Simulation summary

Si-N bond cleavage in Si(NHSiH3)2(OH)-NHSiH3 (silicon nitride cluster model) by CH3COOH in water, 3 further explicit waters, etchant at 1 mol/L, associative path / LC-ωPBE-D3(BJ)/SMD//B3LYP-D4 (remark: this method missed its lab check; ωB97M-V's Si-N barriers are far below those from measured etch rates) / ΔG‡(25 °C, largest rise from reactants or any earlier minimum): 56.8 kJ mol⁻¹ / decadic logarithm of the Eyring–Polanyi rate per bond in s⁻¹ at 25 °C with etchant at 1 mol dm⁻³: 2.8
the aqueous oxidation of the Ge-Si bond of GeH2F-SiH3 (a cluster model of SiGe) by H2O2, 3 further explicit waters, etchant at 1 mol/L, multistep oxidation / LC-ωPBE-D3(BJ)/SMD//B3LYP-D4 (remark: this method missed its lab check; ωB97M-V's barriers for Ge and SiGe are far above those from measured etch rates) / ΔG‡(25 °C, largest rise from reactants or any earlier minimum): 123.5 kJ mol⁻¹ / decadic logarithm of the Eyring–Polanyi rate per bond in s⁻¹ at 25 °C with etchant at 1 mol dm⁻³: -8.8
aqueous-phase Si–H bond scission by H2O with NH3 assistance in the Si model cluster Si(SiH3)2(OH)-H, 3 further explicit waters, etchant at 1 mol/L, associative path / PBE0-D3(BJ)/SMD//B3LYP-D4 (remark: this method missed its lab check; rough, as its top isn't a saddle) / ΔG‡(25 °C, largest rise from reactants or any earlier minimum): 67.1 kJ mol⁻¹ / decadic logarithm of the Eyring–Polanyi rate per bond in s⁻¹ at 25 °C with etchant at 1 mol dm⁻³: 1.0
aqueous reaction Si(NH2)F2-N(SiH3)2 + HF + HCl (Si–N cleavage, silicon nitride cluster model), 3 further explicit waters, etchant at 1 mol/L, its parts already together, associative path / r2SCAN-D4/SMD//B3LYP-D4 (remark: this method missed its lab check; a structure keeps a stray imaginary mode; probably overstates the barrier, as another protonated group would leave first; ωB97M-V's Si-N barriers are far below those from measured etch rates) / ΔG‡(25 °C, largest rise from reactants or any earlier minimum): 31.0 kJ mol⁻¹ / log₁₀(k_TST/s⁻¹) per bond (25 °C, [preassociated etchant] = 1 M): 7.4
aqueous-phase peracetic acid oxidation of the Si-Ge bond in a SiF3-Ge(GeH3)3 cluster representing SiGe, 3 further explicit waters, etchant at 1 mol/L, multistep oxidation / LC-ωPBE-D3(BJ)/SMD//B3LYP-D4 (remark: this method missed its lab check; ωB97M-V's barriers for Ge and SiGe are far above those from measured etch rates) / ΔG‡(25 °C, largest rise from reactants or any earlier minimum): 55.3 kJ mol⁻¹ / decadic logarithm of the Eyring–Polanyi rate per bond in s⁻¹ at 25 °C with etchant at 1 mol dm⁻³: 3.1
aqueous cleavage of the In-O bond of [In(OH)3-OSi(OH)3]⁻ (a cluster model of a silicate of In) by H2O2 (keeping its O-O bond), 3 further explicit waters, etchant at 1 mol/L, an alternative to the lowest path found, a path on which the metal first binds the new group / PBE0-D3(BJ)/SMD//B3LYP-D4 (remark: this method missed its lab check; the metal has fewer neighbors than in many solids, so may react far more easily than its film; the metal may hold too few waters; ωB97M-V's barriers on metals are below measured ones; forms with a further bridge, which can be much lower, were left out) / ΔG‡(25 °C, largest rise from reactants or any earlier minimum): 34.7 kJ mol⁻¹
Si-O scission by OH⁻(aq) in SiF3-OTi(OH)3 (Ti silicate cluster), 3 further explicit waters, etchant at 1 mol/L, associative path / r2SCAN-D4/SMD//B3LYP-D4 (remark: this method missed its lab check; the metal has fewer neighbors than in many solids, so may react far more easily than its film; the metal may hold too few waters; forms with a further bridge, which can be much lower, were left out) / ΔG‡(25 °C, largest rise from reactants or any earlier minimum): 60.8 kJ mol⁻¹ / decadic logarithm of the Eyring–Polanyi rate per bond in s⁻¹ at 25 °C with etchant at 1 mol dm⁻³: 2.1
aqueous-phase scission of the zirconium–oxygen bond in Zr(OH)3-OZr(OH)3 (a molecular model for ZrO2) by HF, 2 further explicit waters, etchant at 1 mol/L, a path on which the metal first binds the new group / ωB97M-V/SMD//B3LYP-D4 (remark: this method missed its lab check; the metal has fewer neighbors than in many solids, so may react far more easily than its film; the metal may hold too few waters; ωB97M-V's barriers on metals are below measured ones; forms with a further bridge, which can be much lower, were left out) / ΔG‡(25 °C, largest rise from reactants or any earlier minimum): 56.1 kJ mol⁻¹ / decadic logarithm of the Eyring–Polanyi rate per bond in s⁻¹ at 25 °C with etchant at 1 mol dm⁻³: 3.0
silicon nitride wet-etch step in which aqueous H3O⁺ breaks the Si-N bond of the model cluster SiF3-N(SiH3)2 by acid hydrolysis, 6 further explicit waters, etchant at 1 mol/L, associative path / LC-ωPBE-D3(BJ)/SMD//B3LYP-D4 (remark: this method missed its lab check; probably too high, as the hydronium must stay beside the bond; ωB97M-V's Si-N barriers are far below those from measured etch rates) / ΔG‡(25 °C, largest rise from reactants or any earlier minimum): 41.1 kJ mol⁻¹ / decadic logarithm of the Eyring–Polanyi rate per bond in s⁻¹ at 25 °C with etchant at 1 mol dm⁻³: 5.6
Si-Si bond oxidation in an aqueous medium with ClO⁻ as the oxidant (silicon represented by a Si(SiH3)2F-SiH3 cluster), 3 further explicit waters, etchant at 1 mol/L, an alternative to the lowest path found, multistep oxidation / ωB97M-V/SMD//B3LYP-D4 (remark: this method missed its lab check; rough, as a constrained structure stands in for a saddle; only the oxidant's O transfer was searched, and its Cl transfer may be much faster) / ΔG‡(25 °C, largest rise from reactants or any earlier minimum): 44.6 kJ mol⁻¹
OH⁻ etching of the Si–As bond of SiF3–AsH2 in water, a cluster representation of arsenic-doped silicon, 3 further explicit waters, etchant at 1 mol/L, associative path / DLPNO-CCSD(T)/CBS//B3LYP-D4 plus ωB97M-V/SMD solvation (remark: this method missed its lab check) / ΔG‡(25 °C, largest rise from reactants or any earlier minimum): 42.1 kJ mol⁻¹ / decadic logarithm of the Eyring–Polanyi rate per bond in s⁻¹ at 25 °C with etchant at 1 mol dm⁻³: 5.4
the aqueous cleavage of the Si-Si bond of SiH2(SiH3)-SiH3 (a cluster model of silicon) by water, 2 further explicit waters, in pure water, an alternative to the lowest path found, direct path with no adduct / ωB97M-V/C-PCM//B3LYP-D4 (remark: this method missed its lab check; rough, as a constrained structure stands in for a saddle) / ΔG‡(25 °C, largest rise from reactants or any earlier minimum): 170.7 kJ mol⁻¹
breaking of the In-O bond in [In(OH)3-OSi(OH)3]⁻ (a model cluster for indium silicate) by H3PO4 in aqueous solution, 3 further explicit waters, etchant at 1 mol/L, an alternative to the lowest path found, a path on which the metal first binds the new group / ωB97M-V/SMD//B3LYP-D4 (remark: this method missed its lab check; a structure keeps a stray imaginary mode; the metal has fewer neighbors than in many solids, so may react far more easily than its film; the metal may hold too few waters; ωB97M-V's barriers on metals are below measured ones; forms with a further bridge, which can be much lower, were left out) / ΔG‡(25 °C, largest rise from reactants or any earlier minimum): 43.8 kJ mol⁻¹
Si-H bond breaking of Si(GeH3)3-H, modeling SiGe, by water with the help of H3PO4 in aqueous medium, 3 further explicit waters, etchant at 1 mol/L, direct path with no adduct / ωB97M-V/SMD//B3LYP-D4 (remark: this method missed its lab check) / ΔG‡(25 °C, largest rise from reactants or any earlier minimum): 147.6 kJ mol⁻¹ / decadic logarithm of the Eyring–Polanyi rate per bond in s⁻¹ at 25 °C with etchant at 1 mol dm⁻³: -13.1 / common logarithm of the per-bond second-order rate constant k_2 in L mol⁻¹ s⁻¹ (Eyring theory, 25 °C, infinite dilution): -13.1
Ge-Ge bond cleavage in Ge(GeH3)(OH)2-GeH3 (a cluster model of germanium) by HF2⁻ in aqueous solution, 6 further explicit waters, etchant at 1 mol/L, associative path / LC-ωPBE-D3(BJ)/SMD//B3LYP-D4 (remark: this method missed its lab check; ωB97M-V's barriers for Ge and SiGe are far above those from measured etch rates) / ΔG‡(25 °C, largest rise from reactants or any earlier minimum): 137.5 kJ mol⁻¹ / decadic logarithm of the Eyring–Polanyi rate per bond in s⁻¹ at 25 °C with etchant at 1 mol dm⁻³: -11.3
Si-Si bond oxidation in an aqueous medium with HO2⁻ as the oxidant (silicon represented by a SiH(SiH3)2-SiH3 cluster), 4 further explicit waters, etchant at 1 mol/L, an alternative to the lowest path found, multistep oxidation / r2SCAN-D4/SMD//B3LYP-D4 (remark: this method missed its lab check) / ΔG‡(25 °C, largest rise from reactants or any earlier minimum): 38.4 kJ mol⁻¹